Simulation summary

| Compound | Space group | Case | Method | Result | lab value |
|---|---|---|---|---|---|
| Bi2O2S | I4/mmm | - | HSE06 | calculated band gap 1.6 eV | - |
| wurtzite-derived Mg2SbN3 | - | - | r²SCAN | magnetic moment 0.0 μB per atom | - |
| rhombohedral aluminum molybdenum oxide Al3MoO6 | R3, no. 146 | start: HSE06 | DFT (HSE06) | band gap of the HSE06 run from which G0W0 starts 3.87 eV | - |
| orthorhombic rhodium iridium germanide RhIrGe2 | Pmn2_1, no. 31 | - | revTPSS | volume 15 Å³ per atom | - |
| monoclinic LiSiO(OH)3(110) slab | Pc, no. 7 | - | r²SCAN+D4 | surface energy 0.5 J/m² | - |
| orthorhombic barium cadmium arsenide Ba2CdAs2 | Pnma, no. 62 | - | r²SCAN | density 5.35 g/cm³; energy above competing phases 10 meV/atom; cohesive energy 3.33 eV/atom | - |
| B1 YN | - | - | r²SCAN | density 5.83 g/cm³; energy above competing phases -334 meV/atom; cohesive energy 6.41 eV/atom | density 5.9 g/cm³ (cubic, theoretical density), cohesive energy 1197 kJ/mol (heats of formation) |
| orthorhombic manganese bromide MnBr3 | Fddd, no. 70 | - | r²SCAN+rVV10 | formation energy -0.9 eV per atom | - |